Computed values

CuBaBr4 in I-4m2 by r2SCAN+rVV10 → effective mass of holes in the a–b plane 1.5 m_0
MgCaSe2 in R3m by DFT (r2SCAN) → effective mass of holes in the a–b plane 3.6 m_0, effective hole mass along the crystallographic c axis 0.20 m_0
Sc2TlF7 in Cmmm by DFT (r2SCAN) → effective hole mass along the crystallographic c axis 3.6 m_0, hole effective mass along b 4.2 m_0, effective hole mass parallel to a 8.9 m_0
Fr3Cu3Sb2 in R-3m by r2SCAN+rVV10 → effective mass of holes in the a–b plane 1.1 m_0, effective hole mass along the crystallographic c axis 0.71 m_0
URaSi2O8 in Cmcm by DFT (r2SCAN) → effective hole mass parallel to a 3.7 m_0, effective hole mass along the crystallographic c axis 16 m_0, hole effective mass along b 26 m_0
ordered WTe0.5Se1.5 in P-6m2 by r2SCAN+rVV10 → effective mass of holes in the a–b plane 0.60 m_0
KRbSiSe3 in C2/m by r2SCAN+rVV10 → hole effective mass along b 1.4 m_0, effective hole mass along a direction tilted 4° from the normal to the a–b plane 1.6 m_0, hole mass 4° off the a-axis 3.0 m_0
K4W2O6S2·3H2O in C2/c by DFT (r2SCAN) → effective hole mass parallel to a 13 m_0, hole effective mass along b 16 m_0
ahlfeldite (NiSeO3·2H2O) by r2SCAN+U → hole effective mass m_h* at 14° from [001] 8.8 m_0, hole effective mass along b 11 m_0, hole mass 14° off the bc-plane normal 22 m_0
Ga2BeS4 in I-4 by DFT (r2SCAN) → effective mass of holes in the a–b plane 0.77 m_0, effective hole mass along the crystallographic c axis 1.1 m_0
In11Cu9Se20 in I-4 by r2SCAN+rVV10 → effective mass of holes in the a–b plane 2.0 m_0, effective hole mass along the crystallographic c axis 2.7 m_0
CsPbInBr6 in P312 by r2SCAN+rVV10 → effective mass of holes in the a–b plane 18 m_0, effective hole mass along the crystallographic c axis 24 m_0
ordered AgI0.25Br0.75 in I-42m by r2SCAN+rVV10 → effective mass of holes in the a–b plane 1.1 m_0, effective hole mass along the crystallographic c axis 1.1 m_0
GdLiOS in P4/nmm by DFT (r2SCAN) → effective mass of holes in the a–b plane 1.1 m_0, effective hole mass along the crystallographic c axis 1.5 m_0
GaSr2SbO6 in I4/m by DFT (r2SCAN) → effective mass of holes in the a–b plane 2.6 m_0, effective hole mass along the crystallographic c axis 1.1 m_0
MnCaBaSe3 in Cmcm by r2SCAN+rVV10 → hole effective mass along b 2.1 m_0, effective hole mass along the crystallographic c axis 2.5 m_0, effective hole mass parallel to a 13 m_0
InRbBr6 in P1 by r2SCAN+rVV10 → hole mass 22° off the bc-plane normal 1.3 m_0, hole effective mass m_h* at 11° from [001] 4.3 m_0, hole effective mass m_h* at 5° from the b* axis 15 m_0
C15H9NO2 in P-1 by r2SCAN+rVV10 → hole mass 29° off the a-axis 3.2 m_0, effective mass of holes at an angle of 20° to [110] 7.8 m_0, effective hole mass along a direction tilted 10° from the normal to the a–b plane 45 m_0
CaGeS2 in P21/m by r2SCAN+rVV10 → hole mass 2° off the a-axis 0.28 m_0, hole effective mass along b 0.35 m_0, effective hole mass along a direction tilted 2° from the normal to the a–b plane 8.7 m_0
UOAt in P4/nmm by r2SCAN+rVV10 → effective mass of holes in the a–b plane 2.6 m_0, effective hole mass along the crystallographic c axis 40 m_0
YAgOS in Pcca by DFT (r2SCAN) → effective hole mass parallel to a 0.80 m_0, effective hole mass along the crystallographic c axis 1.3 m_0, hole effective mass along b 2.3 m_0
C4H8CuO6 in P-1 by r2SCAN+rVV10 → hole effective mass along b 12 m_0
Al2Fe3Si3O12 in Cc by r2SCAN+U → effective hole mass parallel to a 14 m_0, hole effective mass along b 26 m_0
InCd2AgSe4 in I-42m by r2SCAN+rVV10 → effective mass of holes in the a–b plane 0.80 m_0, effective hole mass along the crystallographic c axis 0.53 m_0